## reaction Al(CH3)2Cl* → Al(CH3)2* + Cl* on Al-terminated Al3Ta(110) precovered with 8.6 CH3O per nm², in-plane cell area 1.4 nm²
rev-vdW-DF2 results
remark: the layer has a lower arrangement that the search missed; the saddle has no imaginary mode on a rigid slab; the surface itself rearranges; the layer rearranges into a higher form than its reference, and a lower one may exist
Al–Cl distance in the transition state, breaking bond: 3.25 Å
net Bader charge on the adsorbate in the activated complex: -0.87 e
ZPE correction to E_a,fwd: 0.06 eV